1. ZrSnSi₂SO₇ in Cm: r²SCAN unit cell dimension a 9.220 Å, b 6.679 Å, c-axis length 6.082 Å, density 4.482 g cm⁻³, mean NN distance 1.737 Å, average distance d_avg from Zr to the 7 nearest atoms 2.218 Å